Computed values

At the r2SCAN meta-GGA level, VNi2Ga3 (P4/mmm) shows a lattice constant a of 2.722 Å, a lattice constant c of 10.15 Å, a density of 8.337 g/cm³, a mean distance to the nearest neighbour of 2.530 Å and a mean distance from Ga to its 13 nearest neighbours of 2.661 Å.

At the DFT (PBEsol) level, monoclinic Ca₄Sn₂TeSe₅ (No. 12) (remark: doubtful: it relaxed to a cell whose proportions differ from the given one's by over 8%) shows a bulk modulus of 50 GPa.